Computed values

orthorhombic YScGaN₃ in Imm2, keeping the YScInN₃ lattice; r²SCAN+rVV10; theoretical energy band gap: 1.50 eV